compound; symmetry; case; theory; ΔHf [eV atom⁻¹]
ordered InP₀.₂₅As₀.₅Sb₀.₂₅; P3m1, no. 156; P3m1 order with 30% unlike pairs; DFT-r2SCAN; -0.31
HfMo₂N₃; P6̄m2, no. 187; -; PET-OMat-S (machine-learned potential); -0.74